{"formula": "H-terminated Ge(100)-(2×1), one H per dimer atom", "case": "etch step (*Ge)2(*GeH)GeF + F(g) → (*Ge)(*GeH)GeF2 + *Ge• (F• breaking the Ge-Ge back bond), 1.28 nm² cell", "xc": "HSE06-D3(BJ)//r2SCAN+rVV10", "remark": "this method missed its lab check on barriers; a barrierless path may exist; a lower path may exist; its electronic state is in doubt; semilocal DFT tends to lower or remove radicals' barriers; the etchant has already bound at the start; the saddle may be that of another motion", "activation barrier from the start of the path [eV]": 0.13, "transition state energy with respect to the separated reactants [eV]": -2.42}
{"formula": "amorphous InZnO_x (In/Zn = 5/1)", "case": "O atom (bonded to 4 In; 3.43 Å from the defect) at interstitial H (charge -1; as H on metal; nearest metals In at 1.8 Å, In at 2.3 Å, In at 2.5 Å, In at 3.1 Å and In at 3.1 Å)", "xc": "HSE06 on r2SCAN geometries", "remark": "such values missed their lab check; a learned potential made the glass; usually not the lowest form at this charge; includes a lasting rearrangement of the glass", "nuclear quadrupole coupling constant C_Q of ¹⁷O [MHz]": -2.27}
{"formula": "IrSi", "sg": "Pnma", "case": "interstitial S, most stable site, S next to 1 Si and 3 Ir, host Si displaced off the lattice sites, S taken from H2S with release of H2", "xc": "PBEsol on rescaled r2SCAN geometries", "remark": "not checked against measurements", "solution energy E_sol excluding zero-point energy [eV]": 3.04, "impurity solution energy after r2SCAN zero-point correction [eV]": 2.99}
{"formula": "amorphous SiO2 surface carrying 4.1 × 10¹⁴ OH/cm²", "case": "band of the O-C stretch of CH3 bonded to O (mixed with the Si-O stretch of O bonded to C and Si; 3 modes per cell) at the reacting site after the step O-H* + Si(nPr)(OMe)3 → O-Si(OMe)3* + C3H8, 1.5 nm² cell", "xc": "DFT-PBEsol", "remark": "one small patch, and a learned potential made the glass; the product may have lower forms", "average bond length for the stretching mode [Å]": 1.431}
{"formula": "Sb at the Σ13 (510)[001] symmetric tilt grain boundary in bcc Mo", "case": "substituting for Mo 1.3 Å from the boundary plane, one solute atom per 0.76 nm²", "xc": "DFT (r2SCAN)", "remark": "this method missed its lab check", "E_seg relative to a substitutional site in bulk Mo (negative if bound) [eV]": -0.74}
{"formula": "solid TiZr(C5H11NO2)3(C3H7O)2 (C5H11NO2 has SMILES CN(CC[O-])CC[O-], C3H7O has SMILES CCC[O-])", "case": "molecular crystal, space group C2/c, 4 formula units per primitive cell, an ordered model of a disordered crystal", "xc": "PBE0-D4//rev-vdW-DF2", "remark": "the same calculation in rev-vdW-DF2 missed its lab check on differences between like compounds", "energy of sublimation in the static-lattice approximation [kJ mol⁻¹]": 143.6, "heat of sublimation at 298 K (approximated as static energy − 2RT) [kJ mol⁻¹]": 138.7, "D4 dispersion correction to the static sublimation energy [kJ mol⁻¹]": 156.6}
{"formula": "Mg at the coherent Cu(111)/bilayer h-BN interface", "case": "one solute atom per 0.66 nm², matched at 1:1 surface cells, rotated by 0°, BN strained by 0.7% and 0.7%", "xc": "r2SCAN+rVV10", "remark": "not checked against measurements; an idealized interface, with no sites tried inside the BN", "E_seg at the most favorable segregation site, relative to a substitutional site in bulk Cu (negative if bound) [eV]": -0.53}
{"formula": "reaction Ru(C2H5)Cp(CO)2* → Ru(cyclo[CCHCHCHCH])(C2H5)(CO)2* + H* on Ru(10-15) precovered with 8.9 O per nm²", "case": "1.69 nm² cell", "xc": "harmonic transition-state theory on RPBE//rev-vdW-DF2", "remark": "the layer has a lower arrangement that the search missed; the layer rearranges into a higher form than its reference, and a lower one may exist; the search may have missed a lower arrangement of the layer; may be too fast, as any rise to the separated fragments isn't counted", "log10 of the reactive sticking probability at 300 °C, assuming no blocking by the layer": -12.3}
{"formula": "I-covered Ir(100) at a coverage of 6.8 I atoms/nm², starting from the clean surface", "case": "removal of one surface atom as IrI3(g), 1.18 nm² cell", "xc": "rev-vdW-DF2//r2SCAN+rVV10", "remark": "not checked against measurements; an upper bound", "removal energy of the most easily removed site found, with surface species providing any ligands [eV]": 7.32}
{"formula": "rhenium cluster (n = 5) on a monolayer WS2 support", "case": "lowest form found, unreacted with the surface", "xc": "rev-vdW-DF2", "remark": "the same calculation in r2SCAN+rVV10 missed its lab check; the intact adatom is only metastable", "Eb = [n E_adatom/slab − E_cluster/slab − (n − 1) E_slab]/n [eV]": 3.33}
{"formula": "orthorhombic (Pca2_1) ZrO2(001) ferroelectric capacitor with Ti-terminated TiN(111) electrodes at zero bias", "case": "8 cation planes thick, rock-salt TiN strained to fit the film, abrupt single-domain model, polarization counted from cubic fluorite, with 1/2 O removed and 1/2 F added for each outermost cation at its top interface, polarized away from the top interface, at the interface that the polarization points away from", "xc": "r2SCAN+rVV10", "remark": "not checked against measurements", "film–electrode spacing, measured from the outermost cations to the first electrode plane [Å]": 2.87, "buckling of the interfacial electrode plane [Å]": 0.12, "QTAIM charge per unit area on the closer half of the electrode [e/nm²]": 4.40, "avg. Bader charge, outermost film F [e]": -0.85, "avg. Bader charge, outermost film O [e]": -1.41, "maximum height of the film's F atoms above its outermost cation plane [Å]": 1.49}
{"formula": "monoclinic HfO2", "sg": "P21/c", "case": "Sn on Hf's site next to interstitial N, charge +2, spin 1/2, about C1 symmetry", "xc": "DD-PBE0 on HSE06 geometries", "net spin magnetization summed over all Hf sites [electrons]": 0.01, "net spin magnetization summed over all N sites [electrons]": 0.66, "net spin magnetization summed over all O sites [electrons]": 0.33, "net spin magnetization summed over all Sn sites [electrons]": 0.00}
{"formula": "Si(100)-(2×1):Cl with Cl–Si–Si–Cl dimers", "case": "Cl atom (in Cl2Si; bonded to Si; one of 2 alike) of reacted SiCl2 (turned into Cl3Si (with Cl from the slab, on Si)), coverage 0.85 per nm²", "xc": "PBEsol ΔSCF on r2SCAN+rVV10 geometries", "remark": "not checked against measurements; other products may be lower", "Cl 2p3/2 binding energy shift relative to Cl bonded to Si in gas-phase SiCl2 [eV]": -1.17}
{"formula": "cubic In2O3", "case": "substitutional Zn on the In site next to substitutional Ga on the In site (ZnIn–GaIn), charge -1, on the In site with 6 O at 2.18 Å and the In site with 6 O at 2.13 to 2.23 Å, atom: Ga with 6 O at 1.99 to 2.10 Å, part of the defect", "xc": "r2SCAN ΔSCF", "remark": "such values missed their lab check, which had only other elements", "Ga 2p XPS chemical shift vs. Ga on the In site (q = 0) [eV]": -0.49, "initial-state Ga 2p binding-energy shift with respect to the Ga_In defect with charge 0 [eV]": -0.48, "core-hole screening contribution to the Ga 2p binding-energy shift with respect to substitutional Ga_In with charge 0 [eV]": -0.01}
{"formula": "rutile O2Sn", "case": "substitutional Y on the Sn site (YSn), charge +1, spin 1, about C2v symmetry, nucleus: Sn with 6 O at 2.06 to 2.07 Å, 3.7 Å from the atom with the most spin, mean of 2 alike", "xc": "DD-PBE0 on HSE06 geometries", "local spin population from Voronoi analysis [electrons]": 0.000}
{"formula": "Cu in place of one Ni atom 1.4 Å below the Al-terminated NiAl(100) surface", "xc": "rev-vdW-DF2", "Cu height above the topmost atoms of the clean surface [Å]": -1.47, "Cu displacement from the ideal lattice site [Å]": 0.11, "shortest d(Cu–Al) [Å]": 2.51, "shortest d(Cu–Ni) [Å]": 2.81, "QTAIM charge of Cu [e]": -1.33, "maximum displacement of the host atoms [Å]": 0.06}
{"formula": "amorphous mixed oxide of indium, gallium and zinc in the atomic proportions 1:4:1", "case": "O atom (bonded to 2 Ga and 1 Zn; 2.86 Å from the defect) at interstitial H (charge -1; as H on metal; nearest metals Ga at 1.6 Å, Zn at 1.8 Å, Ga at 2.8 Å, Ga at 2.9 Å and In at 3.1 Å)", "xc": "LAK on r2SCAN geometries", "remark": "such values missed their lab check; a learned potential made the glass; usually not the lowest form at this charge; includes a lasting rearrangement of the glass", "nuclear quadrupole coupling constant C_Q of ¹⁷O [MHz]": 3.98}
{"formula": "CoSi2", "sg": "Fm-3m", "case": "random distribution of Pd on the Co sublattice, 2.9 per 100 lattice sites, or 9% of the Co sites", "xc": "DFT-PBEsol", "density ρ [g/cm³]": 5.18, "ΔV/V0 vs. the defect-free crystal with equal site count (uncertainty ≥ 0.5 percentage points) [%]": 1.8}
{"formula": "the reaction SiICH3* → CH3* + SiI* on Si-terminated HfSi(210) (axes b < c < a)", "xc": "rev-vdW-DF2", "remark": "this method missed its lab check", "forward activation barrier from the adsorbed reactant [eV]": 1.34}
{"formula": "α-Al2O3", "case": "substitutional Si on the Al site (SiAl), net spin 1 μB at charge -2 and 0 μB at charge -3", "xc": "hybrid DFT (HSE06)", "remark": "such values missed their lab check", "energy released on relaxing charge state -2 from the equilibrium geometry of charge state -3 to its own [eV]": 2.60, "energy released on relaxing charge state -3 from the equilibrium geometry of charge state -2 to its own [eV]": 1.61}
{"formula": "solid Zr2(hmds)2(NMe2)4Cl2", "case": "molecular crystal, space group C2/c, 2 formula units per primitive cell", "xc": "rev-vdW-DF2", "average zirconium–chlorine bond length [Å]": 2.690, "average zirconium–nitrogen bond length [Å]": 2.062, "shortest intermolecular C···H distance [Å]": 2.79, "min. intermol. H-H dist. [Å]": 2.25, "min. intermol. C-C dist. [Å]": 3.67}
{"formula": "amorphous mixed oxide of indium, gallium and zinc in the atomic proportions 2:3:1", "case": "In atom (bonded to 5 O; 2.68 Å from the defect) at interstitial H (charge -1; as a hydroxyl; nearest metals Zn at 2.4 Å, Ga at 2.6 Å, In at 2.7 Å, In at 2.8 Å and Ga at 3.0 Å)", "xc": "HSE06 on r2SCAN geometries", "remark": "such values missed their lab check, which had only other elements; a learned potential made the glass; it may ionize in a larger cell; metals trap two of the electrons, and in HSE06 such forms are almost never as stable as charge +1", "nuclear quadrupole interaction constant C_Q(¹¹⁵In) [MHz]": -199}
{"formula": "Ga2O3 in non-crystalline form", "case": "reaction Ga-O + HF → Ga-F + H-O of one molecule with one Ga-O bond, at one 1.84 Å bond picked for a low transition state, with the attacked Ga bonded to 4 O, and the leaving O to 3 Ga at angles of 94° and 118° to the bond", "xc": "r2SCAN+rVV10", "remark": "a learned potential made the glass; other bonds change too; the attacked bond doesn't fully break", "ZPE correction to the reaction energy (from the gas-phase molecule and pristine glass) [eV]": 0.09}
{"formula": "(110) face of bare tantalum", "case": "ordered monolayer of the alcohol C18H38O (R-OH → RO* + ½ H2, R = octadecyl), 4.35 molecules per nm², 1 per cell", "xc": "rev-vdW-DF2", "remark": "this kind of calculation missed its lab check", "ML thickness (top atom of uncoated substrate to top atom of film, leaving out H) [Å]": 19.9}
{"formula": "cubic SrTiO3 (Pm-3m) with Sn/(Sn+Ti) = 6.25% (1.0×10²¹ cm⁻³)", "case": "periodic array of neutral dopants, at the undoped r2SCAN lattice, no spin-orbit coupling", "xc": "LAK on r2SCAN geometries", "remark": "not checked against measurements; forms that distort the whole host were lower", "folding-corrected conduction band slope dE/dk relative to the undoped band's, at the energy one electron per dopant would fill up to": 1, "conduction-band spectral weight after unfolding, at the energy one electron per impurity atom would reach [%]": 71, "Sn contribution to the conduction band at the energy reached by filling it with one electron per dopant [%]": 0.0, "contribution of the replaced host atom to the conduction band before doping, at the Fermi level for one electron per dopant [%]": 6.0}
{"formula": "amorphous InZnO_x (In/Zn = 1/2)", "case": "O atom (bonded to 2 In and 2 Zn; 3.71 Å from the defect) at an O vacancy (charge +2; the missing O was bonded to 2 In and 2 Zn; nearest metals Zn at 1.7 Å, In at 2.2 Å, In at 2.3 Å, Zn at 2.9 Å and Zn at 3.2 Å)", "xc": "LAK on r2SCAN geometries", "remark": "such values missed their lab check; a learned potential made the glass", "nuclear quadrupole coupling constant C_Q of ¹⁷O [MHz]": 1.56}
{"formula": "H-H bond scission in adsorbed H2 to give 2 H* on Rh(211) precovered by 7.5 O nm⁻²", "case": "1.07 nm² cell", "xc": "rev-vdW-DF2", "remark": "this method missed its lab check on clean surfaces' barriers", "forward activation barrier from the adsorbed reactant [eV]": 0.03, "Ea of the reverse step, with the products adsorbed apart as the reference [eV]": 0.35, "ΔEa,app (covered − clean), with gas-phase reference states [eV]": 0.26}
{"formula": "rhombohedral AlLaO3", "case": "substitutional N on the O site next to substitutional Mg on the Al site (NO–MgAl), in its lowest form at each charge", "xc": "DD-r2SCAN", "remark": "not checked against measurements", "E(+3/+2) - E_VBM [eV]": 1.66}
{"formula": "clean InP(110)", "case": "reaction GaCl3(g) → GaCl2* + Cl* (dissociative adsorption; GaCl2 goes to the P atom and Cl to the In atom) at two top atoms that face each other across a trough (bare In and bare P), 1.47 nm² cell", "xc": "r2SCAN+rVV10", "ZPE shift of the initial-state adsorption energy (before reaction) [eV]": 0.03}
{"formula": "nitrogen-vacancy–oxygen complex near the interface of Al2SiO5-capped GaN(0001)", "case": "1.5 Å into the GaN from interface 1, the Ga face, (0001), of GaN against Al2SiO5", "xc": "DFT (r2SCAN)", "remark": "one site in one model; the defect moves or rebonds away from this site; not checked against measurements", "oxygen binding energy (positive when bound, relative to the free atom) for a charge-conserving reaction at q = +1 [eV]": 7.59, "E_bind(O) (isolated-atom reference, exothermic positive, EF = E_CBM of GaN) [eV]": 7.59}
{"formula": "Si dangling bond (Ge, O, Si back bonds) near the interface in HfO2/SiO2/Si0.5Ge0.5(001) strained to match Si", "case": "0.4 Å into the Si0.5Ge0.5 from interface 4, the lower (001) face of Si0.5Ge0.5 against SiO2, total charge -1, reaction: Si-H + H in a bond of the channel → bare Si + H2", "xc": "r2SCAN + transition-state theory with a kT/h prefactor", "remark": "one path at one site in one model; the bonds that change differ from those named; the same calculation in HSE06 missed its lab check", "log10(k_forward [s⁻¹]), ZPE included, at 125 °C": -3.3, "log10(k_forward [s⁻¹]), ZPE included, at 400 °C": 3.6, "log10(k_rev/s⁻¹) with zero-point energy correction at 125 °C": 6.7, "log10(k_rev/s⁻¹) with zero-point energy correction at 400 °C": 9.4}
{"formula": "ferroelectric LiNbO3", "sg": "R3c", "case": "substitutional Ir on the Li site (IrLi)", "xc": "r2SCAN with HSE06 band edges", "remark": "a charge may not be stable; such peaks were too low in GaN", "emission peak energy for radiative electron capture in charge state +3 [eV]": 2.04}